Simulation summary

| Compound | Space group | System | Functional | Remark | Result |
|---|---|---|---|---|---|
| β-Ga₂O₃ | C2/m | palladium replacing gallium, charge +1, on the Ga site with 6 O at 1.94 to 2.07 Å, atom: Ga with 6 O at 1.91 to 2.12 Å, 3.1 Å from the defect | PBEsol ΔSCF on r2SCAN geometries | such values missed their lab check, which had only other elements | gallium 2p core-electron binding energy minus its value at the same site in the defect-free lattice 0.38 eV; Ga 2p binding energy minus its site-averaged value in the defect-free lattice 0.31 eV |
| clean InAs(110) | - | reaction H2O(g) → OH* + H* (dissociative adsorption; OH goes to the In atom and H to the As atom) at two bonded surface atoms (bare In and bare As), 1.57 nm² cell | transition-state theory on RPBE//r2SCAN+rVV10 | r2SCAN+rVV10 missed its lab check on barriers | log10 r (r in s⁻¹ per free site), from the gas phase at 1 Torr and 400 °C -4.7; log10 r (r in s⁻¹ per free site), from the gas phase at 1 Torr and 550 °C -3.3; log10 r (r in s⁻¹ per free site), from the gas phase at 1 Torr and 700 °C -2.2; log10 of the rate coefficient in s⁻¹ for crossing the barrier out of the adsorbed state at 400 °C 3.0; log10 of the rate coefficient in s⁻¹ for crossing the barrier out of the adsorbed state at 550 °C 4.8; log10 of the rate coefficient in s⁻¹ for crossing the barrier out of the adsorbed state at 700 °C 6.1 |
| gaseous AlCl(OH2) | - | name: aquachloroaluminium | binary-encounter-Bethe (BEB) theory on G0W0 levels//ωB97X-D3(BJ) | not checked against measurements | electron-impact total ionization cross section (TICS) at 70 eV 9.84 Å²; electron-impact total ionization cross section (TICS) at 100 eV 9.25 Å²; electron-impact total ionization cross section (TICS) at 200 eV 7.02 Å²; electron-impact total ionization cross section (TICS) at 500 eV 4.00 Å²; electron-impact total ionization cross section (TICS) at 1000 eV 2.39 Å² |
| gaseous Co(tBu-dad)2 | - | name: bis(1,4-di-tert-butyl-1,4-diazabutadiene)cobalt | B2GP-PLYP-D3(BJ)//ωB97X-D3(BJ) | not checked against measurements | vertical ionization potential 5.59 eV; AIE 5.34 eV; electron affinity (vertical) 0.33 eV; EA_adiab 0.70 eV; vertical detachment energy of the anion 0.85 eV |
| amorphous In-Ga-Zn oxide (In:Ga:Zn = 1:3:2) | - | Ga atom (bonded to 4 O; to 5 O without the defect; 2.34 Å from the defect) at an O vacancy (charge +2; the missing O was bonded to 3 Ga and 1 Zn; nearest metals Ga at 2.1 Å, Ga at 2.3 Å, Ga at 2.3 Å, Zn at 2.4 Å and Ga at 3.0 Å) | r²SCAN | such values missed their lab check; a learned potential made the glass; the sign means little, as η is near 1 | ⁷¹Ga quadrupolar coupling constant C_Q 18.3 MHz; η (EFG) 0.94 |
| scandium-doped HfO₂ in the polar Pca2_1 phase, Sc on 6.25% of cation sites with compensating V_O on 1.56% of O sites | - | (001) film, in-plane biaxial strain 0%, a single quasi-random Hf₃₀Sc₂O₆₃ configuration, best (lowest) unconstrained path found for reversing P in 32 f.u. | r2SCAN+rVV10 | not checked against measurements; the path passes a structure below both polar states | transition-state energy for polarization switching, relative to the initial polar state 33.2 meV per formula unit |
| amorphous Ga-Zn-O with Ga:Zn = 2:1 | - | O atom (bonded to 2 Ga and 1 Zn; 3.13 Å from the defect) at an O vacancy (charge +2; the missing O was bonded to 2 Ga and 1 Zn; nearest metals Ga at 2.1 Å, Zn at 2.1 Å, Ga at 2.5 Å, Zn at 2.8 Å and Ga at 3.1 Å) | r²SCAN | not checked against measurements; a learned potential made the glass; includes a lasting rearrangement of the glass; without the cell's charged background, about 0.2 eV higher per unit of positive charge; with the core hole its sign may differ | initial-state ΔBE(O 1s) vs. the O mean in the defect-free film 0.11 eV; ΔEB(O 1s, initial state) with respect to the same site in the defect-free cell 0.08 eV |
| the aqueous reaction H2O2 + Ta(O)(OH)2(NHTa(O)(OH)2) → Ta(O)(OH)2(NH2) + Ta(O)(OH)2(OOH) | - | undissociated molecules at 1 mol/L in pure water, no explicit solvent | PBE0-D3(BJ)/SMD//B3LYP-D4 | checked against only a few measurements | ΔG_rxn at 25 °C -27.4 kJ/mol |
| a-HfO₂ on monolayer WS₂ | - | S atom (bonded to 3 W at 2.38 to 2.39 Å; 3.0 Å from the defect's centre; 1.6 Å into the monolayer WS2 from the interface) at an O dangling bond (backed by two Hf) with Cl in place of the O (charge 0; 1.0 Å into the amorphous HfO2 from the interface) in a stack | HSE06 ΔSCF on HSE06+D3(BJ) geometries | atoms' shifts narrowly missed their lab check; one small model of the interface | S 2p core-level binding-energy shift relative to the mean line inside the defect-free monolayer WS₂ -0.10 eV |
| gaseous Nb(NtBu)Cl2 | - | name: (tert-butylimido)dichloroniobium | G0W0@ωB97X-D3(BJ)//ωB97X-D3(BJ) | not checked against measurements | negative of the energy of occupied level 13 relative to vacuum, counted from the highest, degenerate levels grouped 15.8 eV; negative of the energy of occupied level 14 relative to vacuum, counted from the highest, degenerate levels grouped 18.0 eV; negative of the energy of occupied level 15 relative to vacuum, counted from the highest, degenerate levels grouped 22.7 eV; negative of the energy of occupied level 16 relative to vacuum, counted from the highest, degenerate levels grouped 23.2 eV; negative of the energy of occupied level 17 relative to vacuum, counted from the highest, degenerate levels grouped 24.2 eV; negative of the energy of occupied level 18 relative to vacuum, counted from the highest, degenerate levels grouped 27.0 eV |
| the reaction Co(iPr-dad)2(g) + Si2Cl6(g) + H2(g) → CoSi2(s) + 6 C2H4(g) + 4 HCN(g) + 6 HCl(g) | - | iPr-dad: 1,4-diisopropyl-1,4-diazabutadiene | optB88-vdW//rev-vdW-DF2 | this method missed its lab check, putting depositions too far uphill | electronic energy change of the reaction, ΔE 14.10 eV; free energy change of the reaction at 200 °C, 1 bar of each gas 3.06 eV; free energy change of the reaction at 300 °C, 1 bar of each gas 1.03 eV; free energy change of the reaction at 400 °C, 1 bar of each gas -0.99 eV |
| amorphous SiO₂ with an areal OH density of 4.1 groups/nm² | - | reaction O-H* + O-Sb(NMe2)2* → (O)2Sb(NMe2)* + HNMe2 (later ligand exchange; following O-H* + Sb(NMe2)3 → O-Sb(NMe2)2* + HNMe2; the grafted Sb is bonded to one O of the surface), A = 1.45 nm² per surface cell | rev-vdW-DF2//r2SCAN+rVV10 | r2SCAN+rVV10 missed its lab check on barriers; may be largely strain; one patch of a glass that a learned potential made | ΔE‡ 0.18 eV; Ea,rev (from adsorbed products) 0.21 eV; ΔE‡_overall, largest rise from any state to a subsequent one, desorption step included 0.73 eV |